DFT results

Formula & Space group & Method & Result \\
\hline
Na$_{2}$NiCl$_{5}$ & #11 & r2SCAN+U+rVV10 & electron density of states mass 4.2 m_e; effective density of conduction states at 300 K 2.2e+20 per cm³; distance to the next conduction band of its spin 0.43 eV; hole mass 8.3 m_e; hole density of states mass 14 m_e; effective density of valence states at 300 K 1.4e+21 per cm³ \\
C11H12CuMoN2O9P2 & P-1 & r2SCAN+rVV10 & electron density of states mass 14 m_e; effective density of conduction states at 300 K 1.3e+21 per cm³; distance to the next conduction band of its spin 0.00 eV; distance to the conduction bottom of the other spin 0.42 eV; hole density of states mass 11 m_e; effective density of valence states at 300 K 9.5e+20 per cm³ \\
RaGaSiH & P3m1 & DFT (r2SCAN) & electron density of states mass 1.4 m_e; effective density of conduction states at 300 K 4.3e+19 per cm³; distance to the next conduction band 1.20 eV; hole mass 0.68 m_e; hole density of states mass 1.4 m_e; effective density of valence states at 300 K 4.4e+19 per cm³ \\
Ti$_{2}$NiOsSb$_{2}$ & #122 & DFT (r2SCAN) & electron density of states mass 1.8 m_e; effective density of conduction states at 300 K 5.9e+19 per cm³; distance to the next conduction band 0.00 eV; hole mass 0.89 m_e; hole density of states mass 0.82 m_e; effective density of valence states at 300 K 1.9e+19 per cm³ \\
IF3 & Pnma & r2SCAN+rVV10 & electron density of states mass 3.5 m_e; effective density of conduction states at 300 K 1.7e+20 per cm³; distance to the next conduction band 0.00 eV; hole mass 2.2 m_e; hole density of states mass 4.1 m_e; effective density of valence states at 300 K 2.1e+20 per cm³ \\
C$_{15}$H$_{10}$ClN$_{3}$O$_{5}$ & #2 & r2SCAN+rVV10 & electron density of states mass 6.2 m_e; effective density of conduction states at 300 K 3.8e+20 per cm³; distance to the next conduction band 0.11 eV; hole mass 7.3 m_e; hole density of states mass 7.2 m_e; effective density of valence states at 300 K 4.9e+20 per cm³ \\
TlAgV$_{2}$O$_{6}$ & #15 & DFT (r2SCAN) & electron density of states mass 14 m_e; effective density of conduction states at 300 K 1.4e+21 per cm³; distance to the next conduction band 0.00 eV; hole mass 14 m_e; hole density of states mass 16 m_e; effective density of valence states at 300 K 1.6e+21 per cm³ \\
GaPBr & #166 & r2SCAN+rVV10 & electron density of states mass 0.70 m_e; effective density of conduction states at 300 K 1.5e+19 per cm³; distance to the next conduction band 1.01 eV; hole mass 0.96 m_e; hole density of states mass 1.7 m_e; effective density of valence states at 300 K 5.6e+19 per cm³ \\
W$_{3}$Te$_{4}$Se$_{2}$ & #187 & r2SCAN+rVV10 & electron density of states mass 1.1 m_e; effective density of conduction states at 300 K 3e+19 per cm³; distance to the next conduction band 0.96 eV; hole mass 0.77 m_e; hole density of states mass 1.4 m_e; effective density of valence states at 300 K 4.1e+19 per cm³ \\
UCs$_3$Se$_4$ & P2/c, no. 13 & r2SCAN+rVV10 & electron density of states mass 17 m_e; effective density of conduction states at 300 K 1.8e+21 per cm³; distance to the next conduction band of its spin 0.00 eV; hole mass 11 m_e; hole density of states mass 8.1 m_e; effective density of valence states at 300 K 5.8e+20 per cm³ \\
Na$_{2}$BaPbO$_{4}$ & #121 & DFT (r2SCAN) & electron density of states mass 0.52 m_e; effective density of conduction states at 300 K 9.3e+18 per cm³; distance to the next conduction band 3.67 eV; hole mass 3.1 m_e; hole density of states mass 5.3 m_e; effective density of valence states at 300 K 3.1e+20 per cm³ \\
Sr$_{3}$In$_{2}$N$_{4}$ & #15 & DFT (r2SCAN) & electron density of states mass 0.20 m_e; effective density of conduction states at 300 K 2.2e+18 per cm³; distance to the next conduction band 1.44 eV; hole mass 0.95 m_e; hole density of states mass 1.1 m_e; effective density of valence states at 300 K 2.9e+19 per cm³ \\